First-principles data

We ran DFT (r2SCAN) on Tb3CuSiSe7 (space group P63, #173) and found that its elastic constant (C11) is 113 GPa, its elastic constant (C12) is 38.2 GPa, its elastic constant (C13) is 47.3 GPa, its elastic constant (C33) is 73.4 GPa and its elastic constant (C44) is 33.1 GPa.